Computed values

When Al-substituting Mn at the [001] symmetric tilt Σ5 (210) grain boundary in CsCl-type NiAl (Al substitutional site, 2.1 Å off the boundary plane, 1 solute/0.73 nm²) is calculated with r2SCAN meta-GGA (remark: not checked against measurements), the solute binding energy relative to a substitutional site in bulk NiAl, negative if bound is 0.07 eV.